DFT results

## polar orthorhombic (Pca21) ZrO2 with Al on 6.25% of the cation sites and Ta on 6.25% of the cation sites, (001) film at -2% biaxial strain, one quasi-random Zr28Al2Ta2O64 cell, uniform polarization reversal with the polar and spacer layers swapping roles
LDA results
remark: the same calculation in r2SCAN+rVV10 missed its lab check; real films switch at far lower fields
homogeneous-switching coercive field from the path's steepest slope, forward: 9.2 MV/cm
Ec (intrinsic, max. path slope, backward): 8.7 MV/cm

## Ca-Ti co-doped wurtzite AlN with 8.33% Ca and 8.33% Ti on the cation sites, (0001) film with εxx = εyy = +2% in the film plane, one Al40Ca4Ti4N48 SQS supercell, all dipoles reversed together via the layered hexagonal structure
GGA-PBEsol results
remark: the same calculation in r2SCAN+rVV10 missed its lab check; real films switch at far lower fields
homogeneous-switching coercive field from the path's steepest slope, forward: 20.2 MV/cm
Ec (intrinsic, max. path slope, backward): 18.9 MV/cm

## wz-ZnS with a cation-site Mg concentration of 16.7%, zero stress, single Zn40Mg8S48 SQS, homogeneous polarization switching via the nonpolar h-BN-like phase
r2SCAN+rVV10 results
remark: this method missed its lab check; real films switch at far lower fields
homogeneous-switching coercive field from the path's steepest slope, forward: 33.6 MV/cm
Ec (intrinsic, max. path slope, backward): 33.5 MV/cm

## wz-Al0.67Sc0.33N alloyed with As at an anion fraction of 8.33%, zero stress, single Al32Sc16N44As4 SQS, homogeneous polarization switching via the nonpolar h-BN-like phase
LDA results
remark: the same calculation in r2SCAN+rVV10 missed its lab check; real films switch at far lower fields
homogeneous-switching coercive field from the path's steepest slope, forward: 20.7 MV/cm
Ec (intrinsic, max. path slope, backward): 21.5 MV/cm

## wurtzite AlN with B on 8.33% of the cation sites and Gd on 8.33% of the cation sites, stress-free, one quasi-random Al40B4Gd4N48 cell, uniform polarization reversal through the layered hexagonal structure
LDA results
remark: the same calculation in r2SCAN+rVV10 missed its lab check; real films switch at far lower fields
homogeneous-switching coercive field from the path's steepest slope, forward: 28.2 MV/cm
Ec (intrinsic, max. path slope, backward): 30.9 MV/cm

## polar orthorhombic (Pca21) ZrO2 with Ce on 12.5% of the cation sites, (001) film, 0% biaxial strain, Zr28Ce4O64 SQS cell, homogeneous polarization switching with polar and spacer layers interchanged
r2SCAN+rVV10 results
remark: this method missed its lab check; real films switch at far lower fields
homogeneous-switching coercive field from the path's steepest slope, forward: 6.8 MV/cm
Ec (intrinsic, max. path slope, backward): 6.0 MV/cm

## polar orthorhombic (Pca21) ZrO2 with Er on 6.25% of the cation sites and compensating vacancies on 1.56% of the O sites, uniform cation-plane-crossing switching path through Pbcm (oxygen crosses), (111) film, ε_biax = +2%, one quasirandom Zr30Er2O63 cell
LDA results
remark: the same calculation in r2SCAN+rVV10 missed its lab check; real films switch at far lower fields
homogeneous-switching coercive field from the path's steepest slope, forward: 18.4 MV/cm
Ec (intrinsic, max. path slope, backward): 16.8 MV/cm

## polar orthorhombic (Pca21) HfO2 with Mg on 6.25% of the cation sites and compensating vacancies on 3.12% of the O sites, (111) film at -2% biaxial strain, one quasi-random Hf30Mg2O62 cell, uniform polarization reversal through the tetragonal structure
r²SCAN results
remark: the same calculation in r2SCAN+rVV10 missed its lab check; the tetragonal structure is distorted; real films switch at far lower fields
homogeneous-switching coercive field from the path's steepest slope, forward: 12.1 MV/cm
Ec (intrinsic, max. path slope, backward): 11.6 MV/cm

## In-Gd co-doped wurtzite AlN with 12.5% In and 12.5% Gd on the cation sites, zero stress, single Al36In6Gd6N48 SQS, homogeneous polarization switching via the nonpolar h-BN-like phase
GGA-PBEsol results
remark: the same calculation in r2SCAN+rVV10 missed its lab check; real films switch at far lower fields
homogeneous-switching coercive field from the path's steepest slope, forward: 26.6 MV/cm
Ec (intrinsic, max. path slope, backward): 26.5 MV/cm

## Pca21-phase Hf0.5Zr0.5O2 with strontium on 3.12% of its cation sites, 1.56% of its O sites vacant to compensate and a further 1.56% vacant without compensation, zero stress, single Zr16Hf15SrO62 SQS cell, homogeneous polarization switching with polar and spacer layers interchanged
r2SCAN+rVV10 results
remark: this method missed its lab check; real films switch at far lower fields
homogeneous-switching coercive field from the path's steepest slope, forward: 10.0 MV/cm
Ec (intrinsic, max. path slope, backward): 8.4 MV/cm

## polar orthorhombic (Pca21) HfO2 with Ti on 12.5% of the cation sites, (111) film, -2% biaxial strain, Hf28Ti4O64 SQS cell, homogeneous polarization switching with polar and spacer layers interchanged
GGA-PBEsol results
remark: the same calculation in r2SCAN+rVV10 missed its lab check; real films switch at far lower fields
homogeneous-switching coercive field from the path's steepest slope, forward: 10.3 MV/cm
Ec (intrinsic, max. path slope, backward): 10.6 MV/cm

## Pca2₁ HfO2 with Mg on 3.12% and Ta on 6.25% of the cation sites, fully relaxed, one Hf29Ta2MgO64 SQS, uniform shift-across (SA) switching path through Pbcm, O passing through the cation planes
GGA-PBEsol results
remark: the same calculation in r2SCAN+rVV10 missed its lab check; real films switch at far lower fields
homogeneous-switching coercive field from the path's steepest slope, forward: 17.6 MV/cm
Ec (intrinsic, max. path slope, backward): 17.8 MV/cm

## Li-Si co-doped wurtzite GaN with 8.33% Li and 16.7% Si on the cation sites, zero stress, single Ga36Si8Li4N48 SQS, homogeneous polarization switching via the nonpolar h-BN-like phase
GGA-PBEsol results
remark: the same calculation in r2SCAN+rVV10 missed its lab check; real films switch at far lower fields
homogeneous-switching coercive field from the path's steepest slope, forward: 45.1 MV/cm
Ec (intrinsic, max. path slope, backward): 44.5 MV/cm

## polar o-ZrO2 co-doped with cation-site Y (3.12%) and anion-site Cl (1.56%), zero stress, single Zr31YO63Cl SQS, homogeneous polarization switching via the tetragonal phase
r2SCAN+rVV10 results
remark: this method missed its lab check; real films switch at far lower fields
homogeneous-switching coercive field from the path's steepest slope, forward: 11.5 MV/cm
Ec (intrinsic, max. path slope, backward): 10.8 MV/cm

## polar orthorhombic (Pca21) Hf0.5Zr0.5O2 with S on 6.25% of the anion sites, stress-free, one quasi-random Hf16Zr16O60S4 cell, uniform polarization reversal with the polar and spacer layers swapping roles
GGA-PBEsol results
remark: the same calculation in r2SCAN+rVV10 missed its lab check; real films switch at far lower fields
homogeneous-switching coercive field from the path's steepest slope, forward: 20.5 MV/cm
Ec (intrinsic, max. path slope, backward): 8.1 MV/cm

## Pca2₁ HfO2 with La on 3.12% and V on 3.12% of the cation sites, zero stress, single Hf30LaVO64 SQS, homogeneous polarization switching via the tetragonal phase
r²SCAN results
remark: the same calculation in r2SCAN+rVV10 missed its lab check; the tetragonal structure is distorted; real films switch at far lower fields
homogeneous-switching coercive field from the path's steepest slope, forward: 17.7 MV/cm
Ec (intrinsic, max. path slope, backward): 13.3 MV/cm

## substoichiometric polar Pca2_1 HfO2 with uncompensated oxygen vacancies occupying 3.12% of the O sublattice, (001)-oriented film under +2% in-plane biaxial strain, Hf32O62 cell, homogeneous polarization reversal in which the polar layers become spacers and the spacers become polar
r²SCAN results
remark: the same calculation in r2SCAN+rVV10 missed its lab check; real films switch at far lower fields
homogeneous-switching coercive field from the path's steepest slope, forward: 30.7 MV/cm
Ec (intrinsic, max. path slope, backward): 33.4 MV/cm

## Pca2₁ Hf0.5Zr0.5O2 with Ba on 3.12% and Ta on 6.25% of the cation sites, zero stress, single Zr15Hf14Ta2BaO64 SQS cell, homogeneous polarization switching with polar and spacer layers interchanged
GGA-PBEsol results
remark: the same calculation in r2SCAN+rVV10 missed its lab check; real films switch at far lower fields
homogeneous-switching coercive field from the path's steepest slope, forward: 12.2 MV/cm
Ec (intrinsic, max. path slope, backward): 11.9 MV/cm

## Pca2₁ HfO2 with Si on 3.12% and Ti on 3.12% of the cation sites, fully relaxed, one Hf30SiTiO64 SQS, uniform shift-across (SA) switching path through Pbcm, O passing through the cation planes
LDA results
remark: the same calculation in r2SCAN+rVV10 missed its lab check; real films switch at far lower fields
homogeneous-switching coercive field from the path's steepest slope, forward: 20.4 MV/cm
Ec (intrinsic, max. path slope, backward): 23.2 MV/cm

## polar orthorhombic (Pca21) HfO2 with Y on 6.25% of the cation sites and compensating vacancies on 1.56% of the O sites, -2% biaxially strained (001) film, disorder represented by a single Hf30Y2O63 SQS, concerted polarization flip along the tetragonal pathway
r²SCAN results
remark: the same calculation in r2SCAN+rVV10 missed its lab check; real films switch at far lower fields
homogeneous-switching coercive field from the path's steepest slope, forward: 15.9 MV/cm
Ec (intrinsic, max. path slope, backward): 11.1 MV/cm

## polar orthorhombic (Pca21) HfO2 with Sr on 6.25% of the cation sites and compensating vacancies on 3.12% of the O sites, uniform cation-plane-crossing switching path through Pbcm (oxygen crosses), (001) film, ε_biax = +2%, one quasirandom Hf30Sr2O62 cell
r2SCAN+rVV10 results
remark: this method missed its lab check; real films switch at far lower fields
homogeneous-switching coercive field from the path's steepest slope, forward: 17.3 MV/cm
Ec (intrinsic, max. path slope, backward): 17.4 MV/cm

## polar orthorhombic (Pca21) HfO2 with Ho on 6.25% of the cation sites and compensating vacancies on 1.56% of the O sites, fully relaxed, one Hf30Ho2O63 SQS, uniform shift-across (SA) switching path through Pbcm, O passing through the cation planes
r2SCAN+rVV10 results
remark: this method missed its lab check; real films switch at far lower fields
homogeneous-switching coercive field from the path's steepest slope, forward: 18.7 MV/cm
Ec (intrinsic, max. path slope, backward): 17.8 MV/cm

## Zn-Ti co-doped wurtzite GaN with 16.7% Zn and 16.7% Ti on the cation sites, (0001) film with εxx = εyy = -2% in the film plane, one Ga32Zn8Ti8N48 SQS supercell, all dipoles reversed together via the layered hexagonal structure
GGA-PBEsol results
remark: the same calculation in r2SCAN+rVV10 missed its lab check; real films switch at far lower fields
homogeneous-switching coercive field from the path's steepest slope, forward: 38.9 MV/cm
Ec (intrinsic, max. path slope, backward): 38.4 MV/cm

## Pca2₁ HfO2 with Y on 6.25% and W on 3.12% of the cation sites, fully relaxed, one Hf29Y2WO64 SQS, uniform shift-across (SA) switching path through Pbcm, O passing through the cation planes
GGA-PBEsol results
remark: the same calculation in r2SCAN+rVV10 missed its lab check; real films switch at far lower fields
homogeneous-switching coercive field from the path's steepest slope, forward: 18.7 MV/cm
Ec (intrinsic, max. path slope, backward): 18.7 MV/cm

## polar orthorhombic (Pca21) ZrO2 with La on 6.25% of the cation sites and compensating vacancies on 1.56% of the O sites, (001) film, 0% biaxial strain, Zr30La2O63 SQS cell, homogeneous polarization switching with polar and spacer layers interchanged
r²SCAN results
remark: the same calculation in r2SCAN+rVV10 missed its lab check; real films switch at far lower fields
homogeneous-switching coercive field from the path's steepest slope, forward: 7.5 MV/cm
Ec (intrinsic, max. path slope, backward): 3.6 MV/cm

## wurtzite GaN with Li on 8.33% of the cation sites and P on 8.33% of the cation sites, stress-free, one quasi-random Ga40Li4P4N48 cell, uniform polarization reversal through the layered hexagonal structure
r²SCAN results
remark: the same calculation in r2SCAN+rVV10 missed its lab check; real films switch at far lower fields
homogeneous-switching coercive field from the path's steepest slope, forward: 36.3 MV/cm
Ec (intrinsic, max. path slope, backward): 37.8 MV/cm

## polar orthorhombic (Pca21) HfO2 with Gd on 6.25% of the cation sites and compensating vacancies on 1.56% of the O sites, (001) film at +1% biaxial strain, one quasi-random Hf30Gd2O63 cell, uniform polarization reversal with oxygen crossing the cation planes, through Pbcm
r²SCAN results
remark: the same calculation in r2SCAN+rVV10 missed its lab check; real films switch at far lower fields
homogeneous-switching coercive field from the path's steepest slope, forward: 18.9 MV/cm
Ec (intrinsic, max. path slope, backward): 18.8 MV/cm

## polar orthorhombic (Pca21) Hf0.5Zr0.5O2 with Lu on 6.25% of the cation sites and compensating vacancies on 1.56% of the O sites, uniform cation-plane-crossing switching path through Pbcm (oxygen crosses), (111) film, ε_biax = -2%, one quasirandom Hf15Zr15Lu2O63 cell
GGA-PBEsol results
remark: the same calculation in r2SCAN+rVV10 missed its lab check; real films switch at far lower fields
homogeneous-switching coercive field from the path's steepest slope, forward: 16.6 MV/cm
Ec (intrinsic, max. path slope, backward): 15.1 MV/cm

## polar orthorhombic (Pca21) ZrO2 with S on 1.56% of the anion sites, zero stress, Zr32O63S supercell, homogeneous switching with the polar and spacer layers exchanging roles
GGA-PBEsol results
remark: the same calculation in r2SCAN+rVV10 missed its lab check; the saddle didn't fully converge; real films switch at far lower fields
homogeneous-switching coercive field from the path's steepest slope, forward: 10.6 MV/cm
Ec (intrinsic, max. path slope, backward): 8.4 MV/cm

## polar o-ZrO2 co-doped with cation-site Sc (3.12%) and anion-site Cl (1.56%), fully relaxed, one Zr31ScO63Cl SQS, uniform shift-across (SA) switching path through Pbcm, O passing through the cation planes
LDA results
remark: the same calculation in r2SCAN+rVV10 missed its lab check; real films switch at far lower fields
homogeneous-switching coercive field from the path's steepest slope, forward: 13.0 MV/cm
Ec (intrinsic, max. path slope, backward): 13.0 MV/cm

## polar orthorhombic (Pca21) Hf0.75Zr0.25O2 with Ca on 6.25% of the cation sites and compensating vacancies on 3.12% of the O sites, zero stress, single Hf23Zr7Ca2O62 SQS cell, homogeneous polarization switching with polar and spacer layers interchanged
LDA results
remark: the same calculation in r2SCAN+rVV10 missed its lab check; real films switch at far lower fields
homogeneous-switching coercive field from the path's steepest slope, forward: 9.0 MV/cm
Ec (intrinsic, max. path slope, backward): 3.7 MV/cm

## Mg-W co-doped wurtzite AlN with 6.25% Mg and 2.08% W on the cation sites, zero stress, single Al44Mg3WN48 SQS, homogeneous polarization switching via the nonpolar h-BN-like phase
LDA results
remark: the same calculation in r2SCAN+rVV10 missed its lab check; real films switch at far lower fields
homogeneous-switching coercive field from the path's steepest slope, forward: 21.8 MV/cm
Ec (intrinsic, max. path slope, backward): 23.0 MV/cm